We ran vdW-DF-cx on Ga₄IrPdLa₂ [Amm2] (remark: doubtful: it includes the strain energy of another functional's geometry) and found that its ΔEf is -0.74 eV per atom.
We ran DFT-PBEsol on LiTlS [P3m1] and found that its ΔEf is -0.74 eV per atom.
When RbAgCdTe2 [I-4m2] is calculated with WC, the ΔEf is -0.57 eV per atom.
We ran SCAN+rVV10 on WTi₂Si₆ [C222] (remark: doubtful: it includes the strain energy of another functional's geometry) and found that its ΔEf is -0.47 eV per atom.
We ran DFT-r2SCAN on MoLa₆O₁₂ [R-3] and found that its ΔEf is -3.44 eV per atom.
When Bi₂Ag₂SeSF₄ [Amm2] is calculated with WC (remark: doubtful: it includes the strain energy of another functional's geometry), the ΔEf is -1.26 eV per atom.
When Cd4MgZnSe5Te [Cm] is calculated with DFT (LDA) (remark: doubtful: it includes the strain energy of another functional's geometry), the ΔEf is -0.58 eV per atom.
When Cd₂PbBeS₄ [I-42m] is calculated with DFT-r2SCAN, the ΔEf is -0.79 eV per atom.